Computed values

At the PBE barriers and bonds in kinetic Monte Carlo level, a homoepitaxial Al(100) film grown at 150 K and 0.1 ML/s shows a log10 of the islands per cm² of 13.41 and a seed left bare at 1 ML of 18.0 %. According to PBE barriers and bonds in kinetic Monte Carlo, the Pd(100) surface kept at 350 K and dosed with gold at 0.2 ML/s has a log10 of the islands per cm² of 12.59 and a seed left bare at 1 ML of 3.59 %. At the PBE barriers and bonds in kinetic Monte Carlo level, Pd on Pd(100), at 390 K and 0.3 ML/s shows a log10 of the islands per cm² of 12.93 and a seed left bare at 1 ML of 13.3 %. At the PBE barriers and bonds in kinetic Monte Carlo level, Ag on Ag(100), at 255 K and 0.5 ML/s shows a log10 of the islands per cm² of 12.95 and a seed left bare at 1 ML of 9.54 %. According to PBE barriers and bonds in kinetic Monte Carlo, the Rh(100) surface kept at 400 K and dosed with copper at 0.03 ML/s has a log10 of the islands per cm² of 12.08 and a seed left bare at 1 ML of 7.64 %.